First-principles data

DFT-HSE06 run on monoclinic Cu3TeS2 (space group #12) finished: magnetic moment per atom = 0.1 μ_B/atom